[GGA-PBEsol] rhombohedral Cs2K2SSe (R3m, no. 160): volume = 41 Å³/atom
[r²SCAN] tetragonal ZrV3N4 (I4/mmm, no. 139): volume = 10 Å³/atom